{"formula": "BiAlB2O6", "sg": "C2", "case": "F substituting for O (site 2 of 3), 1 in 24", "xc": "DFT (LDA)", "remark": "doubtful", "net spin moment of the cell [μB]": 0.000, "largest spin moment on one atom [μB]": 0.000}
{"formula": "Zr₄NiZn₃(110) surface", "sg": "P4/mmm", "case": "11.5 Å slab", "xc": "DFT (r2SCAN)", "calculated band gap [eV]": 0.00}
{"formula": "Au₄InSi", "sg": "P1̄", "case": "neutral Au vacancy (V_Au) (site 3 of 4), supercell of 36 atoms", "xc": "DFT-PBEsol", "density of states within about 0.4 eV of the Fermi level [states/eV per atom]": 0.321}
{"formula": "PdSeS", "sg": "P2₁3", "xc": "WC", "density of states within about 0.4 eV of the Fermi level [states/eV per atom]": 0.595}
{"formula": "BaSnBi₂(001) surface", "sg": "Cmcm", "case": "9.0 Å slab", "xc": "DFT-PBEsol", "surface energy [J/m2]": 0.42}
{"formula": "Sc₁₃Ag₁₃S₂O₂₄", "sg": "P1̄", "case": "close dopant pair", "xc": "hybrid DFT (HSE06)", "shortest distance between the two S atoms [Å]": 3.344}
{"formula": "D019 Ti₃Sn(101̄0) surface", "sg": "P6₃/mmc", "case": "5.1 Å slab", "xc": "rev-vdW-DF2", "calculated band gap [eV]": 0.00}
{"formula": "CsK₂Br₃", "sg": "P3̄m1", "xc": "PET-MAD-S 1.6 (machine-learned potential)", "volume [Å³/atom]": 39.9}
{"formula": "CsCoF₃(112̄0) surface", "sg": "P6₃/mmc", "case": "6.2 Å slab", "xc": "r2SCAN+SOC", "remark": "doubtful: it includes the strain energy of another functional's geometry", "surface energy [J/m2]": 0.26}
{"formula": "V₂Mn₃CoSi₂", "sg": "R3m", "xc": "DFT (r2SCAN)", "volume [Å³/atom]": 11.0}
{"formula": "Sc₂Ag₂HfZrS₈", "sg": "C2/m", "xc": "PET-OMat-S (machine-learned potential)", "transverse speed of sound in a polycrystal [km/s]": 2.290, "elastic Debye temperature [K]": 272.6}
{"formula": "Sr2AsCl", "sg": "R-3m", "xc": "PET-OMat-S (machine-learned potential)", "elastic constant C44 [GPa]": 15.01, "Poisson's ratio (Hill average)": 0.236, "longitudinal speed of sound in a polycrystal [km/s]": 3.673, "transverse speed of sound in a polycrystal [km/s]": 2.159, "elastic Debye temperature [K]": 224.3}
{"formula": "Co₄NiAl₅(110) surface", "sg": "P4/mmm", "case": "8.0 Å slab", "xc": "HSEsol", "density of states within about 0.2 eV of the Fermi level [states/eV per atom]": 0.293}
{"formula": "BaPbCl₄(101) surface", "sg": "P4/mmm", "case": "12.2 Å slab", "xc": "optB88-vdW", "ionization potential [eV]": 6.93}
{"formula": "Y₃Ga₂Ge₂", "sg": "C2/m", "xc": "WC", "calculated band gap [eV]": 0.00}
{"formula": "Ir₂Rh(110) surface", "sg": "P4/mmm", "case": "7.6 Å slab", "xc": "rev-vdW-DF2", "density of states within about 0.2 eV of the Fermi level [states/eV per atom]": 1.559}
{"formula": "Sc₄GeC₂Bi", "sg": "P6̄m2", "case": "neutral Sc vacancy (V_Sc) (site 2 of 2), supercell of 32 atoms", "xc": "DFT-PBEsol", "density of states within about 0.4 eV of the Fermi level [states/eV per atom]": 0.352}
{"formula": "Pd₃Cd", "sg": "Pm3̄m", "xc": "DFT (r2SCAN)", "lattice constant a [Å]": 3.996, "density [g/cm³]": 11.23, "mean distance to the nearest neighbour [Å]": 2.826, "mean distance from Pd to its 12 nearest neighbours [Å]": 2.826}
{"formula": "Sr₃Bi₂", "sg": "R3̄", "xc": "hybrid DFT (HSE06)", "calculated gap between filled and empty levels [eV]": 0.103}
{"formula": "MgGa", "sg": "Cmcm", "xc": "vdW-DF-cx", "density of states within about 0.4 eV of the Fermi level [states/eV per atom]": 0.295}
{"formula": "Li2PbF6", "sg": "R3", "case": "Ni substituting for Li (site 1 of 2), 1 in 8", "xc": "hybrid DFT (HSE06)", "remark": "doubtful: it includes the strain energy of another functional's geometry", "substitution energy [eV]": 2.11}
{"formula": "NiSe₆F₂", "sg": "C2/m", "xc": "DFT (LDA)", "formation energy [eV/atom]": -0.48}
{"formula": "Sc₆As₂S(010) surface", "sg": "C2/m", "case": "5.6 Å slab", "xc": "BEEF-vdW", "remark": "doubtful: it includes the strain energy of another functional's geometry", "surface energy [J/m2]": 1.36}
{"formula": "PdZn₅", "case": "thin (010)-oriented layer, thickness of about 12 Å, with substitution of the outermost Zn by Mg", "xc": "OFR2", "work function [eV]": 3.45}
{"formula": "NbGa(001) surface", "sg": "I4₁/amd", "case": "14.8 Å slab", "xc": "PET-OMat-S (machine-learned potential)", "surface energy [J/m2]": 1.95}
{"formula": "NaLiZnSe₂(110) surface", "sg": "C2/m", "case": "15.2 Å slab", "xc": "hybrid DFT (HSE06)", "surface energy [J/m2]": 0.46}
{"formula": "Sc3NiZn2", "sg": "C2/m", "case": "Pt substituting for Ni, 1 in 4", "xc": "hybrid DFT (HSE06)", "density of states within about 0.4 eV of the Fermi level [states/eV per atom]": 0.508}
{"formula": "Ti4Nb2Mo", "case": "(001) film, about 12 Å thick ({11-20} on the underlying hexagonal axes)", "xc": "DFT (r2SCAN)", "density of states within about 0.2 eV of the Fermi level [states/eV per atom]": 1.340}
{"formula": "KCaBiI₆(112̄0) surface", "sg": "P312", "case": "15.8 Å slab", "xc": "HSE12s", "calculated smallest direct gap [eV]": 2.933}
{"formula": "InGa7P2As6", "sg": "P1", "case": "neutral As vacancy (site 1 of 6), 32-atom cell, from the pure elements", "xc": "r2SCAN+SOC", "remark": "doubtful: it includes the strain energy of another functional's geometry", "formation energy [eV]": 2.93}
{"formula": "PtAg₃", "sg": "Pm3̄m", "xc": "BEEF-vdW", "remark": "doubtful: it includes the strain energy of another functional's geometry", "formation energy [eV/atom]": 0.02}
{"formula": "Au₆In", "sg": "P4/mmm", "case": "Ga on the In site (Ga_In), sublattice concentration 1/4", "xc": "DFT-PBEsol", "substitution energy [eV]": 0.08}